Task: estimate the DFT-r2SCAN result for a 2D slab of ScBiSe2Te (parallel-stacked bilayer, Te on top of Sc) (remark: doubtful).
Answer: E_vac − E_CBM 6.3 eV

Q: What does PBE+SOC give for a 2D slab of molybdenum(IV) selenide (two monolayers in the same orientation, selenium above selenium)?
A: The E_vac − E_CBM is 3.8 eV.

Q: What does DFT (LDA) give for a 2D slab of tungsten(IV) sulfide (parallel-stacked bilayer, S on top of W) (remark: doubtful)?
A: The E_vac − E_CBM is 4.2 eV.

Task: estimate the r²SCAN+D3(BJ) result for a 2D slab of stannic sulfide (two monolayers in the same orientation, sulfur above sulfur).
Answer: E_vac − E_CBM 5.2 eV

Task: estimate the RPBE result for a 2D slab of PtSSe (parallel-stacked bilayer, S on top of Se) (remark: doubtful).
Answer: E_vac − E_CBM 3.9 eV

Task: estimate the DFT-HSE06 result for a 2D slab of MoSeTe (bilayer, 180° twist, Te on top of Mo) (remark: doubtful).
Answer: E_vac − E_CBM 4.7 eV

Q: What does LDA+SOC give for a 2D slab of ScSbSe2Te (remark: doubtful)?
A: The E_vac − E_CBM is 4.5 eV.

Q: What does MS2 give for a 2D slab of molybdenum(IV) telluride (two monolayers in the same orientation, tellurium above tellurium)?
A: The E_vac − E_CBM is 3.9 eV.

Task: estimate the PBE+D3(BJ) result for a 2D slab of ZrSeTe (bilayer, 180° twist, Te above a hollow site) (remark: doubtful).
Answer: E_vac − E_CBM 5.2 eV

Task: estimate the DFT (LDA) result for a 2D slab of indium(II) telluride.
Answer: E_vac − E_CBM 3.8 eV

Q: What does PBE+D3(BJ) give for a 2D slab of InGaSTe (parallel-stacked bilayer, S on top of Ga) (remark: doubtful)?
A: The E_vac − E_CBM is 3.7 eV.

Task: estimate the revPBE result for a 2D slab of indium(II) sulfide (bilayer, 180° twist, S on top of In).
Answer: E_vac − E_CBM 4.6 eV

Task: estimate the DFT-PBEsol result for a 2D slab of CdSc2Se4 (parallel-stacked bilayer, Se on top of Sc).
Answer: E_vac − E_CBM 4.3 eV

Task: estimate the DFT (LDA) result for a 2D slab of NiSO (remark: doubtful).
Answer: E_vac − E_CBM 5.5 eV

Q: What does DFT (LDA) give for a sheet of BiSbSeTe2 (two layers, turned 180°, Te over Bi) (remark: doubtful)?
A: The E_vac − E_CBM is 5.3 eV.

Task: estimate the DFT-PBE result for a sheet of CdI2 (two layers, parallel, I over Cd).
Answer: E_vac − E_CBM 4.0 eV

Q: What does DFT-HSE06 give for a 2D slab of magnesium diiodide (parallel-stacked bilayer, I on top of Mg)?
A: The E_vac − E_CBM is 2.6 eV.

Q: What does RPBE+D3 give for a 2D slab of dibismuth tritelluride (two stacked monolayers, same orientation, tellurium above deeper-lying tellurium)?
A: The E_vac − E_CBM is 4.4 eV.

Q: What does PW91 give for a sheet of SnBiSbTe4?
A: The E_vac − E_CBM is 4.3 eV.

Task: estimate the DFT (LDA) result for a 2D slab of BiInSeTe2 (bilayer, 180° twist, Te on top of In) (remark: doubtful).
Answer: E_vac − E_CBM 5.4 eV

Q: What does DFT (LDA) give for a 2D slab of gallium monotelluride (bilayer, 180° twist, Te on top of Ga)?
A: The E_vac − E_CBM is 4.4 eV.

Q: What does DFT-PBEsol give for a 2D slab of plumbous chloride?
A: The E_vac − E_CBM is 4.3 eV.

Task: estimate the DFT (LDA) result for a 2D slab of In2SeS (bilayer, 180° twist, Se on top of In) (remark: doubtful).
Answer: E_vac − E_CBM 5.2 eV

Q: What does r²SCAN+D3(BJ)-ATM give for a sheet of Y2Te2Se (two layers, turned 180°, Te over Te)?
A: The E_vac − E_CBM is 4.9 eV.

Q: What does PBE+D3(BJ) give for a sheet of WSTe (two layers, turned 180°, S over Te) (remark: doubtful)?
A: The E_vac − E_CBM is 3.0 eV.

Task: estimate the HSE03 result for a sheet of SnSiCS (two layers, parallel, Sn over S) (remark: doubtful: the run may have ended in a false, metastable or unconverged electronic or spin state).
Answer: E_vac − E_CBM 3.4 eV

Q: What does PBE+D4 give for a sheet of InGaSeTe (two layers, parallel, Se over a hollow) (remark: doubtful)?
A: The E_vac − E_CBM is 3.7 eV.

Task: estimate the PBE+D3(BJ) result for a 2D slab of tin(IV) oxide.
Answer: E_vac − E_CBM 5.7 eV

Task: estimate the LDA+SOC result for a sheet of WSSe (two layers, turned 180°, Se over W) (remark: doubtful).
Answer: E_vac − E_CBM 5.0 eV

Q: What does optB86b-vdW give for a 2D slab of SnSSe (bilayer, 180° twist, S on top of Se) (remark: doubtful)?
A: The E_vac − E_CBM is 5.3 eV.

Task: estimate the PBE+D3(BJ) result for a 2D slab of ZrSSe.
Answer: E_vac − E_CBM 5.1 eV

Task: estimate the revPBE+D3(BJ) result for a sheet of InGaSSe (two layers, parallel, Se over a hollow).
Answer: E_vac − E_CBM 4.5 eV